According to optB88-vdW//rev-vdW-DF2, the dissociation of adsorbed CH3CHO into adsorbed CH3CO and H on Ru(0001) (remark: the same calculation in rev-vdW-DF2 missed its lab check) has an activation barrier from the adsorbed reactant of 0.15 eV and an energy of the transition state relative to the gas-phase reactant of -1.07 eV.
At the rev-vdW-DF2 level, the reaction MoO2Cl2* → MoO2Cl* + Cl* on Mo(110) precovered with 5.3 Cl per nm² (1.12 nm² cell) (remark: this method missed its lab check on clean surfaces' barriers; the layer rearranges into a higher form than its reference, and a lower one may exist; an adsorbed state may be short-lived; it may split as it lands) shows an activation barrier from the adsorbed reactant of 0.20 eV.
At the RPBE//rev-vdW-DF2 level, the dissociation of adsorbed CH2NH into adsorbed CHNH and H on Ir(111) (remark: the saddle has no imaginary mode on a rigid slab) shows an activation barrier from the adsorbed reactant of 0.71 eV and an energy of the transition state relative to the gas-phase reactant of -0.29 eV.
At the rev-vdW-DF2 level, the elementary step Al(N(CH3)2)3Cl* → Al(N(CH3)2)3* + Cl* over the Al–Ir-terminated (110) surface of IrAl (remark: this method missed its lab check) shows an activation barrier from the adsorbed reactant of 1.10 eV.